Within WC, NiSi (space group P63/mmc) (remark: doubtful: it includes the strain energy of another functional's geometry) is found to have a ΔE (vs. Pnma phase) of 534.7 meV atom⁻¹. Sc3AlN4 (space group Pm-3m) (+1.5% biaxial strain in the (001) plane) was studied in rSCAN, where its ΔE vs. the undeformed cell equals 6.113 meV atom⁻¹ and its average in-plane stress (σxx + σyy)/2 (tensile > 0) equals 6.184 GPa. Sr4SeTeS2 (space group Cmmm) was studied in DFT-r2SCAN (remark: doubtful), where its effective mass of electrons equals 0.38 m_0. Pb4SSe2Te (space group R3m) (at 1.5 GPa) was studied in DFT-PBEsol (remark: without LO-TO splitting), where its ω_max(Γ) equals 202 1/cm. CaBi (space group P63/mmc) (+0.8% biaxial strain in the (0001) plane) was studied in r2SCAN+SOC, where its volume equals 35.2 Å3/atom. NaSrCaInBr6 (space group R3) was studied in DFT-r2SCAN, where its E_f equals -2.01 eV per atom. Within DFT-PBEsol, TaTiW2 (space group Imm2) is found to have a Poisson's ratio (Hill) of 0.340, a longitudinal wave velocity of the polycrystalline aggregate of 4.681 km/s, a polycrystalline shear wave velocity of 2.307 km/s and a Debye temperature ΘD from the average sound velocity of 305.1 K. Within M08-SO, YBiO4 (space group C2/c) is found to have a calculated electronic band gap of 5.15 eV. Within DFT-PBEsol, BaYCa2Pt (space group P4/mmm) is found to have a mass density of 4.678 g/cm^3, an average nearest-neighbor distance of 3.020 Å, a lattice parameter along the a axis of 5.728 Å, a unit-cell parameter c of 5.426 Å and an average Y-site bond length (2 nearest neighbors) of 2.713 Å. Within r2SCAN+SOC, Zr4AgGa (space group I422) (-0.8% uniaxial strain along [100]) is found to have a mean density of states in a window of roughly ±0.2 eV centred on EF of 1.040 states/eV per atom. Within DFT-r2SCAN, KLa2NbO6 (space group C2/m) (+3% biaxial strain in the (010) plane, other dimensions held) is found to have a softest optical mode frequency at q = 0 (negative if unstable) of 79.87 1/cm. SrGaN (space group P4/nmm) was studied in DFT-HSE06, where its mean density of states in a window of roughly ±0.2 eV centred on EF equals 0.148 states/eV per atom. Within vdW-DF3-opt1, RbK2ScCl6 (space group R-3) (+1.5% uniaxial strain along [11-20]) is found to have a calculated minimum direct band gap of 4.170 eV. Within DFT-r2SCAN, Na2BeGeSe3S (space group P1) (+0.75% biaxial strain in the (001) plane) is found to have a volume of 23.5 Å3/atom. LiAgIn2S4 (space group I-4) was studied in DFT-PBEsol, where its reciprocal of the direction-averaged inverse hole effective mass equals 0.453 m_0, its G_VRH equals 16.04 GPa, its isotropic Young's modulus in the Voigt–Reuss–Hill (VRH) scheme equals 43.36 GPa, its C11 equals 59.75 GPa and its C12 equals 41.56 GPa. CdYAl4 (space group Immm) was studied in HSEsol+SOC, where its calculated electronic band gap equals 0.00 eV. Within AM05, KLu2NbO6 (space group R3) (remark: doubtful) is found to have a reciprocal of the direction-averaged inverse hole effective mass of 2.427 m_0. Cr4SeS7 (space group Cm) was studied in rVV10, where its E_f equals -0.71 eV per atom. Within DFT (LDA), 1T-silicon ditelluride (space group P-3m1) (-1.2% biaxial strain in the (0001) plane) is found to have a calculated electronic band gap of 0.00 eV. PdFe8 (space group I4/mmm) was studied in DFT-PBEsol, where its mean density of states in a window of roughly ±0.2 eV centred on EF equals 0.913 states/eV per atom, its spin polarization P close to the Fermi level equals 1.27 %, its G_VRH equals 72.57 GPa, its isotropic Young's modulus in the Voigt–Reuss–Hill (VRH) scheme equals 190.3 GPa, its C11 equals 237.1 GPa and its C12 equals 134.0 GPa. Mg3InGaO6 (space group R3m) was studied in DFT-HSE06, where its calculated electronic band gap equals 3.79 eV. Within OFR2, FeCoNi2 (space group P4/mmm) (+2% biaxial strain in the (001) plane) is found to have a volume of 10.8 Å3/atom. barium carbodiimide (space group C2/m) was studied in DFT-HSE06, where its calculated electronic band gap equals 4.09 eV. Within MACE-MPA-0 (machine-learned potential), LiSb3O4Cl2 (space group Amm2) (remark: without LO-TO splitting) is found to have an ω_max(Γ) of 548 1/cm. CaPdAlSi2 (space group I-4m2) (+3.6% biaxial strain in the (100) plane, other dimensions held) was studied in SevenNet-l3i5 (machine-learned potential) (remark: without LO-TO splitting), where its ω_max(Γ) equals 340 1/cm. Y2B (space group R-3m) (on the lattice of Y2C) was studied in DFT-PBEsol, where its softest optical mode frequency at q = 0 (negative if unstable) equals 116.3 1/cm. Within optB88-vdW, SrCuAg (space group P-6m2) is found to have a C33 of 49.03 GPa, a C44 of 22.20 GPa, a Poisson's ratio (Hill) of 0.307, a longitudinal wave velocity of the polycrystalline aggregate of 3.491 km/s, a polycrystalline shear wave velocity of 1.841 km/s and a Debye temperature ΘD from the average sound velocity of 210.1 K. TaNb3C3 (space group R3m) was studied in DFT-r2SCAN, where its lattice parameter along the a axis equals 3.133 Å, its unit-cell parameter c equals 30.73 Å, its mass density equals 9.449 g/cm^3 and its average nearest-neighbor distance equals 2.197 Å. Within DFT-r2SCAN, Cd5AuAg2 (space group Immm) is found to have a mean density of states in a window of roughly ±0.4 eV centred on EF of 0.244 states/eV per atom and a maximum phonon frequency at Γ (simulation cell) of 160.6 1/cm. Within DFT-PBEsol, Ba2Pt2Zn (space group Immm) is found to have a longitudinal wave velocity of the polycrystalline aggregate of 3.036 km/s, a polycrystalline shear wave velocity of 1.501 km/s and a Debye temperature ΘD from the average sound velocity of 172.0 K. Within DFT-r2SCAN, CsCuC2 (space group P42/mmc) (+0.75% uniaxial strain along [110]) is found to have a ΔE vs. the undeformed cell of 0.024 meV atom⁻¹ and a uniaxial normal stress (compression negative) of 0.038 GPa. Within DFT (LDA), MgCdB4 (space group Pmmm) is found to have a calculated electronic band gap of 0.00 eV.